Computed values

Formula; Case; Method; Remark; Result
SiH3I/CoSi(100) with mixed Co/Si termination; -; optB88-vdW//rev-vdW-DF2; "the same calculation in rev-vdW-DF2 missed its lab check; some starts fell apart, so it may be short-lived"; "energy of adsorption (negative = exothermic) -1.96 eV; E_f [SiH4(g)/HI(g)/H2(g) reference] -2.63 eV"
adsorbed CH3 on a fluorinated monoclinic HfO2 (-111) surface carrying 18.3 F atoms per nm²; not dissociated, surface concentration 0.76E14 cm-2; rev-vdW-DF2//r2SCAN+rVV10; "not checked against measurements; the surface is metastable, as it has a lower form"; adsorption energy, defined as E(adsorbate/surface) − E(surface) − E(free adsorbate) -0.26 eV
SiH3(NiPr2)(ads) on bare β-phase Ga2O3(010); not dissociated, surface concentration 0.73E14 cm-2; HSE06-D3//r2SCAN+rVV10; "not checked against measurements; partly dissociated, with a bond stretched by over 18%; the surface is metastable, as it has a lower form; at best metastable, as a reacted form is lower in r2SCAN+rVV10"; adsorption energy, defined as E(adsorbate/surface) − E(surface) − E(free adsorbate) -1.89 eV
NF3 adsorbed on bare bixbyite-structured Y2O3(111); not dissociated, surface concentration 0.52E14 cm-2; HSE06-D3//r2SCAN+rVV10; "not checked against measurements; at best metastable, as a reacted form is lower in r2SCAN+rVV10"; adsorption energy, defined as E(adsorbate/surface) − E(surface) − E(free adsorbate) -0.37 eV